Calculations on a neutral germanium-on-vanadium antisite defect (6-fold site) in V5GaGe2 (C2/c) (32-atom supercell, elemental reference states) with r2SCAN yield a formation energy of 1.92 eV.
Calculations on a neutral selenium vacancy defect (site 1 of 2) in CdSn5Se6 (C2/m) (36-atom supercell, elemental reference states) with HSE06 yield a formation energy of 1.53 eV.
Calculations on a neutral zinc vacancy defect (site 2 of 3) in MgAu6Zn5 (C2/m) (24-atom supercell, elemental reference states) with r2SCAN+SOC (remark: doubtful: it includes the strain energy of another functional's geometry) yield a formation energy of 0.56 eV.
With MACE-MPA-0+D3(BJ) (machine-learned potential), we obtain for a neutral tin-on-sodium antisite defect (site 2 of 2) in Na2CdSnCl6 (R3) (30-atom supercell, elemental reference states) a formation energy of 2.82 eV.
With r2SCAN+rVV10, we obtain for a neutral scandium vacancy defect (site 1 of 2) in Y2Sc4InN7 (C2/m) (42-atom supercell, elemental reference states) a formation energy of 10.26 eV.
With PBEsol, we obtain for a neutral ruthenium-on-vanadium antisite defect in Sc4VRu5 (P4/mmm) (40-atom supercell, elemental reference states) a formation energy of 1.67 eV.
Calculations on a neutral V-on-Zn antisite (6-fold site) in ZnV2O4 (R3m) (28-atom cell, from the pure elements) with PBEsol (remark: doubtful: the cell isn't fully relaxed) yield a formation energy of -1.11 eV.
Calculations on a neutral Ag-on-Sn antisite (5-fold site) in Ba2Ag4Sn3Bi (P-4m2) (30-atom cell, from the pure elements) with r2SCAN+SOC (remark: doubtful: it includes the strain energy of another functional's geometry) yield a formation energy of 0.84 eV.
With PBEsol, we obtain for a neutral nitrogen vacancy defect (site 1 of 4) in Ta3W3C2N4 (P3m1) (48-atom supercell, elemental reference states) a formation energy of 4.00 eV.
Calculations on a neutral ruthenium-on-aluminum antisite defect (site 1 of 2) in Ti5Ru8Al3 (P2/m) (32-atom supercell, elemental reference states) with PBEsol yield a formation energy of 2.31 eV.
With HSE06, we obtain for a neutral copper-on-aluminum antisite defect (10-fold site) in YbCu4Al8 (Immm) (26-atom supercell, elemental reference states) (remark: doubtful: it includes the strain energy of another functional's geometry) a formation energy of -0.43 eV.
Calculations on a neutral carbon vacancy defect (next to 6 Hf) in Hf2Nb2VC5 (R-3m) (40-atom supercell, elemental reference states) with r2SCAN+SOC (remark: doubtful: it includes the strain energy of another functional's geometry) yield a formation energy of 2.05 eV.
Calculations on a neutral Ga vacancy (site 1 of 3) in In3Ga3Se5Te (P3m1) (48-atom cell, from the pure elements) with HSE06+D3(BJ) (remark: doubtful: it includes the strain energy of another functional's geometry) yield a formation energy of 2.67 eV.
Calculations on a neutral Pt vacancy (5-fold site) in Zr2RuPt3Si4 (P-4m2) (30-atom cell, from the pure elements) with AM05 (remark: doubtful: it includes the strain energy of another functional's geometry) yield a formation energy of 3.38 eV.
With SCAN+rVV10, we obtain for a neutral cadmium interstitial in CdSnCl6 (R-3) (32-atom supercell, elemental reference states) (remark: doubtful: it includes the strain energy of another functional's geometry) a formation energy of -0.74 eV.
Calculations on a neutral iridium vacancy defect (next to 6 Ir, 4 Sc and 4 Ti) in Sc3TiIr4 (P4/mmm) (32-atom supercell, elemental reference states) with vdW-DF2 (remark: doubtful: it includes the strain energy of another functional's geometry) yield a formation energy of 1.54 eV.